compound; case; theory; remark; lattice constant a [Å]; lattice constant c [Å]
Al₀.₇₅Sc₀.₂₅N in the flat-layer P6_3/mmc-type hexagonal structure (planarity imposed), cation sites 6.25% occupied by Zr and 2.08% vacant for charge neutrality; clamped to the wurtzite phase's (0001) plane at -3% biaxial strain, one quasi-random Al32Sc12Zr3N48 cell; LDA; not checked against measurements; 3.162; 4.587